Computed values

## calcium cobalt arsenide CaCo2As2 (I4/mmm, no. 139), (101) facet, 7.4-Å-thick slab
PBEsol results
surface energy γ: 1.18 J/m^2

## Sr2PH (11-20) (P3m1, no. 156), 6.6-Å-thick slab
PBE results
remark: doubtful: it includes the strain energy of another functional's geometry
surface energy γ: 0.59 J/m^2

## marcasite iron ditelluride (001), 5.8-Å-thick slab
r²SCAN results
remark: doubtful: it includes the strain energy of another functional's geometry
surface energy γ: 1.16 J/m^2

## zinc-blende InP (F-43m), (110) surface, 10.4 Å film
r²SCAN results
remark: doubtful: it includes the strain energy of another functional's geometry
surface energy γ: 0.73 J/m^2
expt.: surface energy = 0.86 J/m² (single crystal, (110) face, indentation bend fracture)

## MnP-type platinum monogermanide (001), 12.2-Å-thick slab
SCAN results
remark: doubtful: it includes the strain energy of another functional's geometry
surface energy γ: 1.32 J/m^2

## MoReS2Te2 (Imm2), (110) surface, 5.0 Å film
r2SCAN+rVV10 results
remark: doubtful: it includes the strain energy of another functional's geometry
surface energy γ: 0.69 J/m^2

## platinum palladium germanide PtPdGe2 (P2_1/m, no. 11), (010) facet, 3.6-Å-thick slab
PBE results
remark: doubtful: it includes the strain energy of another functional's geometry
surface energy γ: 0.72 J/m^2

## yttrium copper telluride YCuTe2 (P3m1, no. 156), (11-20) facet, 4.3-Å-thick slab
PET-OMat-S (machine-learned potential) results
surface energy γ: 0.34 J/m^2

## ruthenarsenite (ruthenium monoarsenide), (001) facet, 6.3-Å-thick slab
PBEsol results
surface energy γ: 1.67 J/m^2

## B20 CoGe (P213), (001) surface, 9.2 Å film
PBE results
remark: doubtful: it includes the strain energy of another functional's geometry
surface energy γ: 1.24 J/m^2

## RuIr intermetallic (P-6m2, no. 187), (11-20) facet, 6.8-Å-thick slab
SevenNet-0 (machine-learned potential) results
surface energy γ: 3.06 J/m^2

## hcp scandium (10-10) (P6_3/mmc, no. 194), 8.6-Å-thick slab
PBE results
surface energy γ: 1.21 J/m^2